Simulation summary

formula	space group	system	method	remark	result
4H-silicon carbide	P63mc, No. 186	C antisite on the Si site neighboring substitutional Mg on the Si site (C(Si)–Mg(Si)), 4H polytype, charge 0, C1 but nearly Cs symmetry, local vibrational mode: the highest of 4, mainly a stretch of C-C	DFT (r2SCAN)	the ground state's spin is unsure	isotope shift of the harmonic wavenumber (¹³C in place of ¹²C at the defect's C) -25.2 cm-1; isotope shift of the harmonic wavenumber (¹³C in place of ¹²C at a C 1.42 Å from the defect's C) -19.9 cm-1
Si (silicon)	-	Au substitutional neighboring a C substitutional (Au(Si)–C(Si)), charge +1, Cs but nearly C3v symmetry, local vibrational mode: the highest of 2, mainly a stretch of Si-C	DFT (r2SCAN)	-	isotope shift of the harmonic wavenumber (¹³C in place of ¹²C at the defect's C) -20.1 cm-1; isotope shift of the harmonic wavenumber (³⁰Si in place of ²⁸Si at a Si 1.93 Å from the defect's C) -3.2 cm-1